Simulation summary

r²SCAN predicts that A15 V₃As (face: (2 1 1), rich: As) has a surface energy of the lowest termination of (211) at the As-rich limit of 1.25 J/m² and a work function of the lowest termination of (211) at the As-rich limit of 4.95 eV.